First-principles data

[DFT-PBEsol] Si diffusion along the Σ3 (111)[1-10] symmetric tilt grain boundary in fcc Al (remark: the same calculation in r2SCAN missed its lab check): E_segr vs the solute in its ground-state site in bulk Al (<0 = bound) = -0.02 eV